Calculated properties

Q: What does PET-MAD-S 1.6 (machine-learned potential) give for Ga3AlAsP3 [Pmm2]?
A: The mean atomic volume is 20.9 Å³/atom.